Computed values

ordered GaP0.5Sb0.5 in P3m1, (11-20) slab, 4.1-Å-thick slab; DFT-PBEsol; surface energy 0.44 J/m²
ZnO in F-43m, (110) slab, 9.8-Å-thick slab; DFT (LDA) (remark: doubtful: it includes the strain energy of another functional's geometry); surface energy 1.12 J/m²
IrCu in P-6m2, (11-20) slab, 8.0-Å-thick slab; DFT (LDA) (remark: doubtful: it includes the strain energy of another functional's geometry); surface energy 2.85 J/m²
thortveitite-type In2Si2O7, (110) slab, 5.1-Å-thick slab; MACE-MPA-0 (machine-learned potential); surface energy 0.86 J/m²